- amorphous InGaZnO<sub>4</sub> (a-InGaZnO<sub>4</sub>), O atom (bonded to 2 In, 1 Ga and 1 Zn; 2.63 Å from the defect) at interstitial H (charge -1; as H on metal; nearest metals In at 2.1 Å, In at 2.1 Å, Zn at 2.7 Å, Ga at 2.7 Å and In at 2.7 Å): r2SCAN (remark: not checked against measurements; a learned potential made the glass; usually not the lowest form at this charge; without the cell's charged background, about 0.2 eV higher per unit of positive charge; with the core hole its sign may differ) initial-state ΔBE(O 1s) vs. the O mean in the defect-free film -0.41 eV, initial-state chemical shift of the O 1s XPS binding energy from the same atom's defect-free value -0.12 eV